First-principles data

| Crystal | Symmetry | Case | Method | Remark | Result |
|---|---|---|---|---|---|
| α-cristobalite SiO2(101) with 4.9 single silanols per nm² | - | C atom (in C2H6O2Sb; bonded to 3 H and C) of the adsorbed product of the step O-Sb(OEt)2* + H2O → O-Sb(OH)(OEt)* + EtOH (earlier: Sb(OEt)3 binds at O-H and loses OEt as EtOH), coverage 0.61 per nm² | r2SCAN on r2SCAN+rVV10 geometries | the product may have lower forms | C Bader charge (ground state) -0.03 e |
| reaction H2* → 2 H* on Al-terminated γ-TiAl(110) precovered with 11.0 Cl per nm² | - | 1.37 nm² surface supercell | optB88-vdW//rev-vdW-DF2 | the same calculation in rev-vdW-DF2 missed its lab check on clean surfaces' barriers; the layer has a lower arrangement that the search missed; the barrier may be too high, as the path starts above the reactants' lowest state; the surface itself rearranges; counts from the reactant's rearranged layer; the top may be too high, as its layer is in a higher form than the reactant's; may include a further rebuilding of the surface; the layer is metastable; the saddle is mainly another motion than the bond's breaking; it binds differently on the clean surface | change in transition-state energy from the clean surface, with both energies relative to the gas 0.81 eV |
| gas-phase dissociation PtF(acac) → Pt(acac) + F | - | acac: acetylacetonato | PBE0-D3(BJ)//ωB97X-D3(BJ) | not checked against measurements | bond dissociation energy (BDE) at 0 K 4.41 eV |
| amorphous phase of Ru54Mo36N10 | - | melt-quench model | DFT (PBEsol) | a learned potential made the glass | mass per unit volume 11.0 g cm⁻³ |
| gas-phase ligand exchange Ti(N(CH3)2)3Cp + AlCl3 → Ti(N(CH3)2)2CpCl + Al(N(CH3)2)Cl2 | - | - | PW6B95-D3(BJ)//ωB97X-D3(BJ) | not checked against measurements | ΔrH(298 K) -57.5 kJ mol⁻¹ |
| amorphous Ga-Zn oxide (Ga:Zn = 1:2) | - | O atom (bonded to 1 Ga and 3 Zn; 2.85 Å from the defect) at an O vacancy holding one H (charge +1; as H on metal; the missing O was bonded to 1 Ga and 3 Zn; nearest metals Ga at 1.8 Å, Zn at 2.0 Å, Zn at 2.3 Å, Zn at 3.1 Å and Ga at 3.4 Å) | HSE06 on r2SCAN geometries | such values missed their lab check; a learned potential made the glass; includes a lasting rearrangement of the glass; the sign means little, as η is near 1 | ¹⁷O C_Q -3.23 MHz |
| GaAs | F-43m | Si on Ga's site at the As core of the perfect 60° dislocation, Burgers vector 1/2⟨110⟩, line along ⟨110⟩, glide plane (111), core structure: glide set, with a 5/7 ring and a single period, one defect per 16.0 Å of line | r2SCAN meta-GGA | - | nearest-neighbour distance of Si in the bulk, charge state +1 2.40 angstrom; Löwdin atomic charge on Si in the bulk (q = +1) 0.38 e |
| Nb2O5 glass | - | reaction Nb-O + HF → Nb-F + H-O of one molecule with one Nb-O bond, a single typical 2 Å bond between the attacked Nb (bound to 6 O) and the leaving O (bound to 2 Nb, bond angle 163°) | r2SCAN+rVV10 | this method missed its lab check on reaction energies; a learned potential made the glass; other bonds change too; the search is unsure in glasses with a metal; the attacked bond doesn't fully break | ΔG_rxn (25 °C, each gas at 1 bar) -0.36 eV; ΔG_rxn (400 °C, each gas at 1 bar) 0.20 eV; ΔG_rxn (900 °C, each gas at 1 bar) 0.91 eV |
| C in a subsurface interstice of ferromagnetic Co(0001) | - | 2.1 carbon atoms per nm², in the most stable of the sites lying up to 2.15 Å under the surface | rev-vdW-DF2 | this method missed its lab check on pure metals | absorption energy E_abs (C from gaseous CH4 minus 2 H2, negative values exothermic) 1.94 eV; relative energy vs. surface C 0.04 eV |
| rhombohedral LaAlO3 | - | Ta incorporated on the La sublattice (Ta_La) | HSE06 hybrid DFT | - | most positive thermodynamically stable charge state 2 e; lowest stable charge state -1 e |
| post-reaction complex of the ligand exchange ReF6 + Al(C2H5)3 → Re(C2H5)F5 + Al(C2H5)2F in the gas phase | - | multiplicity = 2 | r2SCAN-D4//ωB97X-D3(BJ) | not checked against measurements; strong spin-orbit coupling is left out | ΔH_298 with respect to the isolated reactants -220.8 kJ mol⁻¹ |
| monoclinic HfO2 | - | complex of Nb incorporated on the Hf sublattice and Sn incorporated on the Hf sublattice (Nb_Hf–Sn_Hf), charge 0, spin 1/2, about C1 symmetry, nucleus: Hf with 7 O at 2.03 to 2.25 Å, 3.28 Å from the atom with the most spin | r2SCAN on HSE06 geometries | hardly checked against measurements for such a metal; the isotropic part lacks core polarization | A_iso(¹⁷⁷Hf) 5.70 MHz; axial part (A∥ − A_iso)/2 of the ¹⁷⁷Hf hyperfine tensor 0.28 MHz |
| hydroxylated (001) face of anatase-phase TiO2 bearing 4.7 terminal OH groups per square nanometer | - | C atom (in C7H20NSi, which has no bond to the surface; bonded to 3 H and C; 2.3 Å above the adsorbate-free surface's top heavy atom) of reacted SiMe3(NEt2) (turned into C7H20NSi (with H from the slab, with no bond to the surface)), adsorbed at an areal density of 0.78/nm² | r2SCAN on r2SCAN+rVV10 geometries | the real surface's full reconstruction is left out; other products may be lower | C Bader charge (ground state) -0.04 e; final-state Bader charge of C, including the core-hole charge -1.14 e; adsorbate Bader electron gain in the core-hole state (overstates charge transfer) 0.07 |
| HfZrO4 | Pc | Mg on Hf's site next to W on Hf's site, polar orthorhombic phase, Hf and Zr in alternate (001) planes, charge -2, spin 1, about C1 symmetry, nucleus: Zr with 7 O at 2.07 to 2.31 Å, 3.4 Å from the atom with the most spin | DD-PBE0 on HSE06 geometries | hardly checked against measurements for such a metal; the isotropic part is numerically unsure by about 3 MHz; the isotropic part lacks core polarization | isotropic ⁹¹Zr HFCC -5.83 MHz |
| amorphous In-Ga oxide (In:Ga = 3:1) | - | H atom (neighbours In at 1.80 Å (which has 4 O), In at 2.04 Å (5 O); nearest O at 2.54 and 2.55 Å) at interstitial H (charge -1; as H on metal; nearest metals In at 1.8 Å, In at 2.0 Å, Ga at 2.9 Å, In at 3.1 Å and In at 3.3 Å) | LAK on r2SCAN geometries | such values missed their lab check, which had only other elements; a learned potential made the glass; usually not the lowest form at this charge | ²H QCC (C_Q) 0.046 MHz; asymmetry parameter η of the electric field gradient tensor 0.57 |
| InAlP2 in the P-4m2 structure with 12.5% C occupancy of the Al sublattice (1.4×10²¹ cm⁻³) | - | ordered alloy, periodic neutral dopants, undoped r2SCAN lattice, site symmetry m, no SOC | LAK on r2SCAN geometries | not checked against measurements; another form is close in energy, and other methods may prefer it; one dopant per cell can't show mixed charge states | ratio of free-carrier concentration in the host bands to dopant concentration 0.00 |
| Mo | Im-3m | ordered S-for-Mo substitution (1 per 16 Mo sites), charge-neutral Mo15S cell with P4mm symmetry, under [100] uniaxial tensile stress, remaining stresses zero | DFT (PBEsol) | the cell distorts with no load, and only one orientation of that was followed | true tensile stress σ at ε = 1% 3.03 GPa; true tensile stress σ at ε = 2.5% 7.30 GPa; true tensile stress σ at ε = 5% 13.6 GPa; true tensile stress σ at ε = 7.5% 18.4 GPa; true tensile stress σ at ε = 10% 21.2 GPa; true tensile stress σ at ε = 12.5% 21.7 GPa |
| single Y adatom on θ-TaN(0001), with a full layer of NH in the places of the next N | - | - | rev-vdW-DF2 | the same calculation in r2SCAN+rVV10 missed its lab check on metal adatoms; it has partly or wholly broken a bond of the surface; an idealized termination | adatom adsorption energy E_ads (gas-phase atom as zero, negative if bound) -5.548 eV |
| Si3H8* → SiH3SiH2SiH2* + H* step on a NiSi(111) slab with Ni/Si termination and 1.9 acac per nm² already adsorbed | - | 1.54 nm² cell, acac: acetylacetonate | RPBE//rev-vdW-DF2 | the clean surface's cell may differ in width; it binds differently on the clean surface | change in transition-state energy from the clean surface, with both energies relative to the gas 0.43 eV |
| crystalline LaCl3 | P63/m | etch reaction LaCl3(s) + Hacnac(g) → LaCl2(acnac)(g) + HCl(g) (acnac = 4-iminopent-2-en-2-olate) | HSE06-D3(BJ)//r2SCAN+rVV10 | only r2SCAN+rVV10 has a lab check's verdict | overall reaction energy, normalised to the number of atoms removed 3.39 eV |
| Si(OH)2F–OSiH3 + H2O (aqueous Si–O cleavage, SiO2 cluster model) | - | A-type (associative) path, +1 explicit H2O, neat water | r2SCAN-D4/SMD//B3LYP-D4 | this method missed its lab check; the change with temperature is unreliable | per-bond log10 TST rate (rate in s⁻¹) in water alone at T = 80 °C 1.2; per-bond log10 TST rate (rate in s⁻¹) in water alone at T = 160 °C 1.7 |
| elementary step CCCHCCC* → CCHCC* + C2* over the Al/Ir termination of IrAl(110) after deposition of 15.6 Al atoms per nm² | - | 1.02 nm² surface supercell | RPBE//rev-vdW-DF2 | the barrier may be too high, as the path starts above the reactants' lowest state | change in transition-state energy from the clean surface, with both energies relative to the gas 0.59 eV |
| B-for-C substitution in the near-interface region of SiO2 on polar-oriented 4H-SiC | - | 1.3 Å from the SiO2/4H-SiC(0001) interface (Si face, interface 1), on the SiC side, site bonded to 4 Si | HSE06 hybrid DFT | one site in one model; this method missed its lab check | E_vert(0 → -1) − EV in 4H-SiC 1.21 eV; Franck-Condon relaxation energy in charge state -1 after the vertical transition from 0 0.54 eV; E_vert(-1 → 0) − EV in 4H-SiC 0.24 eV; Franck-Condon relaxation energy in charge state 0 after the vertical transition from -1 0.43 eV; ΔQ (0/-1) 1.2 amu^½ Å |
| alpha-Al2O3 | R-3c | C on O's site next to F on O's site, in its lowest form at each charge | HSE06 hybrid DFT | the pair may not be bound; the supercell may bias an open shell's anisotropy; not checked against measurements | lowest principal elastic dipole moment at charge +2 and EF = Ev (positive sign: defect expands the lattice) 5.2 eV; intermediate principal value of the elastic dipole tensor (positive = expansive) for charge state +2, Fermi level at the VBM 8.9 eV; most positive principal value of the elastic dipole tensor for charge state +2, Fermi level pinned at the VBM (positive for an expansive defect) 24.3 eV |
| hexagonal Ru | P6_3/mmc | cleavage fracture on a (0001) plane decorated with Y_Ru substitutional defects, yttrium sheet concentration 3.95/nm², equivalent to 1 in every 4 primitive planar cells, neutral supercell, split at an interlayer distance of 2.13 Å | r2SCAN meta-GGA | this method missed its lab check | change in relaxed cleavage energy per yttrium atom (energy of segregation from the crystal to the cleaved surface, negative means embrittlement) -2.77 eV; relative change in relaxed W_sep vs. the pure crystal -30.5 % |
| gas-phase dissociative ionization e⁻ + Ru(vtms)(CO)3 → Ru(vtms)(CO)2 + CO⁺ + 2 e⁻ | - | vtms: vinyltrimethylsilane | B2GP-PLYP-D3(BJ)//ωB97X-D3(BJ) | not checked against measurements | thermodynamic energy threshold E_thr at 0 K 15.41 eV |
| splitting of chemisorbed CH3CH(CH3)NCHCH3 into adsorbed CH3CH(CH3)NCCH3 and a hydrogen adatom on Al-terminated Ni2Al3(10-11) | - | - | RPBE//rev-vdW-DF2 | - | ETS − EIS, with the adsorbed reactant as initial state 0.47 eV; apparent activation barrier, referenced to the gas-phase reactant -0.59 eV |
| hexagonal wurtzite-phase CdS, space group P6₃mc (No. 186), with Al on 6.25% of the Cd sites (1.2×10^21 cm^-3) | - | periodic neutral dopants, pristine r2SCAN+rVV10 cell | r2SCAN meta-GGA | not checked against measurements | mean normal strain (εxx + εyy + εzz)/3 on freeing the cell -0.163 %; c-axis strain εc for an unconstrained cell 0.010 %; lattice strain perpendicular to the c axis upon cell relaxation -0.250 %; fractional lattice constant change divided by dopant number density -1.31 Å^3; calculated band gap change due to dopant-induced lattice strain alone 0.007 eV |
| the reaction SiH3N(CH3)2* → SiH2N(CH3)2* + H* on Si-terminated IrSi(011) (axes b < a < c) precovered with 7.6 Si per nm² | - | 1.57 nm² cell | RPBE//rev-vdW-DF2 | - | ETS − EIS, with the adsorbed reactant as initial state 0.24 eV; apparent activation barrier, referenced to the gas-phase reactant 0.30 eV |
| (10-10) face of AlN whose topmost Al atoms each carry one NH2 and whose topmost N atoms each carry one H | - | band of the wag of NH2 bonded to Al (mixed with the rock of NH2 bonded to Al; the higher in wavenumber of 2 such; one mode per cell) at the reacting site before the step N-H* + N-Hf(NH2)3* → (N)2Hf(NH2)2* + NH3 (earlier: HfCl4 binds at N-H and loses Cl as HCl, then NH3 replaces the grafted group's Cl with NH2, releasing HCl (three times)), 0.9 nm² supercell | r2SCAN+rVV10 | not checked against measurements | absolute IR intensity A per cell (E-field perpendicular to the surface) 2.6 km/mol |
| aqueous conversion of [Cd(C6H4O2)(OH)(H2O)]⁻ (roughly tetrahedral, singlet, ligand bound by 2 phenolic O) to [Cd(C6H4O2)(OH)]⁻ (trigonal planar, singlet, ligand bound by 2 phenolic O) | - | balanced by liquid water; ligand, in any protonation state: catecholate | LC-ωPBE-D3(BJ)/SMD//B3LYP-D4 with no outer waters | not checked against measurements | standard free energy change ΔG° at 25 °C -5.1 kJ mol⁻¹ |
| monoclinic Ga2O3 | - | Ir incorporated on the Ga sublattice (Ir_Ga), charge +1, spin 1/2, on the Ga site with 6 O at a mean 2.00 Å, about Cs symmetry, nucleus: Ir with 6 O at 1.95 to 2.04 Å, part of the defect and with the most spin | PBEsol on HSE06 geometries | transition-metal guests' couplings missed their lab check; much of the isotropic part may be the PAW potential's error; the PAW potential made test molecules' isotropic parts too large; the orbital term is left out, and may be large; the isotropic part lacks core polarization | A_iso(¹⁹³Ir) -39.3 MHz |